DFT results

Crystal & Case & Functional & Remark & Stable charge state at the VBM of InP [e] & Lowest-energy charge state with the Fermi level at the InP CBM [e] \\
\hline
O vacancy with extra H near the In-terminated InP(001)/Al2O3 interface & 0.1 Å into the amorphous Al2O3 from interface 1, the upper cation-terminated (001) face of InP against Al2O3 & r2SCAN meta-GGA & one site in one model; shallow levels aren't counted; the passivant doesn't stay bonded at the defect; a nearby site is lower; a lower state of another sort isn't counted; includes a wider rearrangement of the stack & 3 & 1 \\
near-interface V_P at the HfO2/InP(001) interface, In-terminated & 8.0 Å into the InP from interface 1, the upper cation-terminated (001) face of InP against HfO2, at a site bonded to 4 In & r2SCAN meta-GGA & one site in one model; shallow levels aren't counted & 1 & -1 \\